[r²SCAN] Σ5 (001) twist grain boundary in rock-salt HfN: nearest-neighbor Hf-Hf distance = 2.96 angstrom, minimum Hf-N distance = 2.07 angstrom, nearest-neighbor N-N distance = 2.85 angstrom
[r²SCAN] non-polar orthorhombic (Pbcn) HfO2 with Ca on 3.12% of the cation sites and compensating vacancies on 1.56% of the O sites, clamped to the polar phase's (001) plane at -3% biaxial strain, in its own lowest orientation, one quasi-random Hf31CaO63 cell (remark: not checked against measurements): theoretical E_g (counting any defect levels) = 4.1 eV
[r²SCAN+rVV10 with HSE06 band edges + a hydrogenic model with r²SCAN's band mass] arsenic(III) selenide [C2/m], Si_As, on the 4i site with 6 Se neighbours at a mean 2.68 Å (remark: this method missed its lab check): (+/0) thermodynamic transition level above the valence band edge = 1.06 eV, (+/0) thermodynamic transition level below the conduction band edge = 0.00 eV
[RPBE on r²SCAN+rVV10 geometries] one Co atom on free-standing pristine monolayer 1H-WSe2, at 4% biaxial tension (remark: the same calculation in r2SCAN+rVV10 missed its lab check): binding energy at the global-minimum site with respect to the free atom, positive if bound = 1.99 eV, energy of the transition state for crossing the sheet, with the free atom as zero = -1.09 eV
[r²SCAN ΔSCF on r²SCAN+rVV10 geometries] Ru(0001) with one hcp-bound O atom per four top-layer Ru atoms (2×2 periodicity), C atom (bonded to O and Ru of the surface) of reacted CF (split into CO (with O from the slab, on Ru) and F (on Ru)), coverage 0.99 per nm² (remark: its lab check passed, but had no case like this; other products may be lower): binding energy of the C 1s photoemission line (zero at the Fermi level, calibrated using one measured line) = 285.59 eV
[optB88-vdW//rev-vdW-DF2] the reaction MoNCl* → MoCl* + N* on Mo/N-terminated β-Mo2N(001) (remark: the same calculation in rev-vdW-DF2 missed its lab check; the surface itself rearranges): energy barrier for the surface reaction from the adsorbed initial state = 0.87 eV
[LAK on r²SCAN geometries] amorphous In-Ga-Zn oxide (In:Ga:Zn = 5:1:3), In atom (bonded to 5 O; to 6 O without the defect; 2.47 Å from the defect) at an O vacancy (charge +2; the missing O was bonded to 2 In and 1 Zn; nearest metals Zn at 2.0 Å, In at 2.4 Å, In at 2.5 Å, In at 3.4 Å and In at 3.5 Å) (remark: such values missed their lab check, which had only other elements; a learned potential made the glass): quadrupole coupling constant C_Q of ¹¹⁵In = 298 MHz
[RPBE on rescaled PBEsol geometries] molybdenum [Im-3m], tungsten as a solute on the (110) face, unreconstructed, with the step along [1-11], on the vicinal (5 4 -1) surface with terraces 11.5 Å wide, one W per 8.1 Å of step, with W in place of a top-layer Mo atom at the step's foot: magnetic moment on the W atom = 0.0 μB
[RPBE//r²SCAN+rVV10] a-HfO2 surface, F surface density 6.7 nm⁻², reaction Hf(acac)* + F* + Hacac(g) → Hf(acac)2* + HF(g) at a top Hf atom (originally bonded to 5 F and 1 O), 1.19 nm² cell (remark: not checked against measurements; a state may be metastable; crowded by its periodic images; one patch of a glass that a learned potential made; the surface is metastable, as it has a lower form): ΔE of ligand uptake = 1.06 eV
[LAK on r²SCAN geometries] amorphous In-Zn oxide (In:Zn = 1:3), O atom (neighbours Zn at 1.97 Å (which has 4 O), Zn at 2.07 Å (5 O), In at 2.17 Å (6 O), In at 2.24 Å (6 O); H at 2.12 Å; 2.12 Å from the defect) at interstitial H (charge 0; as H on metal; nearest metals Zn at 1.7 Å, Zn at 2.1 Å, Zn at 2.8 Å, Zn at 3.0 Å and Zn at 3.1 Å) (remark: a learned potential made the glass; the structure isn't a minimum in HSE06; this form is never the stable one in HSE06): s-projected atomic spin population (PAW sphere) = 0.007 electrons, p component of the local spin magnetization in the PAW sphere = 0.112 electrons
[LDA] layered hexagonal (held flat) AlN with B on 16.7% of the cation sites, clamped to the wurtzite phase's (0001) plane at +1% biaxial strain, one quasi-random Al40B8N48 cell (remark: not checked against measurements): lattice parameter a = 3.032 angstrom, lattice parameter c = 4.605 angstrom
[PBEsol (partly with r²SCAN force constants) + T-matrix and Boltzmann transport] IGZO [R3m], Sc_Zn, ordered model, charge +1, no free-carrier scattering, 1e20 defects/cm³, averaged over directions (remark: the same calculation in r2SCAN missed its lab check on dopants that give free carriers; the defect's scattering is probably a little low; the real, disordered material conducts heat much less well): lattice thermal conductivity κ_L at 300 K including only the force-constant perturbation of the defect = 22.5 W/m·K
[r²SCAN+rVV10] wurtzite AlN with Sr on 4.17% of the cation sites and Hf on 4.17% of the cation sites, stress-free, one quasi-random Al44Sr2Hf2N48 cell, single domain (remark: this method missed its lab check): piezoelectric coefficient d33 = 7.1 pm/V, piezoelectric coefficient d31 = -2.8 pm/V, piezoelectric coefficient d15 = -3.3 pm/V, d33,f (clamped film, along c) = 5.16 pm/V
[r²SCAN+rVV10] amorphous silicon nitride with 20 at.% incorporated H (SiN:H, simulated as Si44N62H26), one H2O molecule, at one cell's lowest site, centred 2.12 Å from the nearest atom of the undisturbed glass, closest contact H to N 1.88 Å, at rest (remark: the glass is a bond-switching model; for the intact gas, which may also react with the glass): rigid-host harmonic ω_max of the guest = 3780 cm^-1, 2nd highest harmonic eigenfrequency of the guest with the glass immobilised = 3380 cm^-1, 3rd highest harmonic frequency of the guest (host atoms fixed) = 1610 cm^-1, 4th highest harmonic frequency from the guest-only partial Hessian = 750 cm^-1, 5th highest harmonic frequency from the guest-only partial Hessian = 510 cm^-1, 6th highest harmonic frequency from the guest-only partial Hessian = 340 cm^-1
[DD-r²SCAN] zinc(II) oxide, Mn_Zn, net spin 3 μB at charge +2 and 4 μB at charge +1 (remark: the carrier changes its orbital on the way; such barriers missed their lab check, and real ones can be far lower): E_b,p (classical, CC diagram, q = +1 before capture) = 0.11 eV
[rev-vdW-DF2] CH adsorbed on Ir(111) precovered with 7.8 CH per nm², 1.03 nm² cell: minimum bond length from adsorbed-species carbon to surface iridium = 2.00 angstrom, intramolecular C–H bond length of the adsorbed species = 1.10 angstrom
[B2GP-PLYP-D3(BJ)//ωB97X-D3(BJ)] gas-phase dissociative ionization e⁻ + Cu(acac) → Cu⁺ + acac + 2 e⁻, acac: acetylacetonato (remark: not checked against measurements): thermochemical onset at 0 K = 11.36 eV
[PBEsol on HSE06 geometries] gallium(III) nitride, P_N-H_i associate, charge 0, spin 1/2, about Cs symmetry, nucleus: Ga with 3 N at 1.93 to 1.94 Å and 1 P at 2.27 Å, 3.95 Å from the atom with the most spin (remark: this charge is never the stable one; the isotropic part lacks core polarization): ⁶⁹Ga isotropic hyperfine coupling = 673 MHz, anisotropic part (A∥ − a_iso)/2 of the ⁶⁹Ga hyperfine interaction = 43.5 MHz
[LDA + Kubo-Greenwood on PBEsol geometries] Al6Re [Cmcm], randomly placed Al atoms on Re sites, 6.1 per 100 lattice sites, or 43% of the Re sites, atoms at rest, averaged over directions (remark: not checked against measurements; the perfect host distorts too): residual resistivity ρ_0 = 80.8 uOhm cm, residual resistivity per unit defect concentration = 13 μΩ cm per % of sites
[r²SCAN] non-crystalline In–Ga–Zn oxide with [In]:[Ga]:[Zn] = 2:1:2, O atom (bonded to 1 In, 1 Ga and 2 Zn; 2.83 Å from the defect) at an O vacancy (charge +2; the missing O was bonded to 2 In, 1 Ga and 1 Zn; nearest metals Ga at 2.1 Å, Zn at 2.4 Å, In at 2.4 Å, In at 2.6 Å and Ga at 3.2 Å) (remark: not checked against measurements; a learned potential made the glass; without the cell's charged background, about 0.2 eV higher per unit of positive charge; with the core hole its sign may differ): initial-state O 1s core-level shift (CLS) from the mean O binding energy in the defect-free film = 0.44 eV, ΔE_B(O 1s, initial state) with respect to the same site in the defect-free cell = 0.20 eV
[PBE0-D3(BJ)//ωB97X-D3(BJ)] gas-phase dissociative electron attachment e⁻ + Rh(hfac)(cod) → Rh(cod) + hfac⁻, cod: 1,5-cyclooctadiene, hfac: hexafluoroacetylacetonato (remark: not checked against measurements): thermochemical onset at 0 K = 0.67 eV
[GGA-PBEsol] supported W_5 cluster on hydroxylated α-Al2O3(0001) at a bridging-OH density of 15.3 nm⁻², lowest form found, unreacted with the surface (remark: the same calculation in r2SCAN+rVV10 missed its lab check; may include a change of the surface itself; rests on an intact structure that is metastable against reacting with the surface): reaction energy for cluster(N) → cluster(N−1) + isolated adatom, all adsorbed = 6.31 eV
[r²SCAN+rVV10] InCl3 adsorbed on the hydroxylated monoclinic ZrO2 (-111) surface (4.5 bridging OH/nm²), coverage 0.75 per nm², intact (remark: a bond of the surface opens): distortion energy of the surface on adsorption = 1.35 eV, adsorbate preparation energy = 1.09 eV, interaction energy of adsorbate and substrate frozen in their adsorbed geometries = -5.56 eV, nonlocal dispersion contribution to the adsorption energy = -0.45 eV, ZPE change on adsorption = 0.03 eV, maximum adsorbate vibrational wavenumber (harmonic approximation) = 347 cm^-1
[r²SCAN+rVV10] Si dangling bond (backed by two Si and one O) near the interface of SiO2 on Si(001) (model 3), 0.7 Å into the Si from interface 2, total charge 0, reaction: Si• + HF → Si-F + H (remark: one path at one site in one model; the released atom ends up bonded, not free; not checked against measurements): reaction energy ΔE_r (E_FS − E_IS) = -0.93 eV